Computed values

At the PBEsol level, ordered Mg$_{0.75}$Zn$_{0.25}$Te (space group P-43m) (+3% (111) biaxial strain) shows a calculated min. direct gap of 1.510 eV.